Simulation summary

La2NiIr3Al4 (P-4m2) / DFT-r2SCAN / average interband ε₂ between 800 and 2500 nm: 35
Hf2Nb2Ru (I4/mmm, No. 139) / DFT-r2SCAN / average interband ε₂ between 800 and 2500 nm: 41
MgPd2Au6 (P4_2/mnm, No. 136) / DFT-r2SCAN / average interband ε₂ between 800 and 2500 nm: 37
YCu2Se3 (C2/m, No. 12) / DFT-r2SCAN / average interband ε₂ between 800 and 2500 nm: 5.9
Sr2Ag6Zn (P-3m1) / DFT-r2SCAN / average interband ε₂ between 800 and 2500 nm: 48
NbV8Mo3 (P3m1, No. 156) / DFT-r2SCAN / average interband ε₂ between 800 and 2500 nm: 50
Sc3NiRu2 (Cmmm, No. 65) / DFT-r2SCAN / average interband ε₂ between 800 and 2500 nm: 30
Th2Ru6C5 (P4/mbm, No. 127) / DFT-r2SCAN / average interband ε₂ between 800 and 2500 nm: 34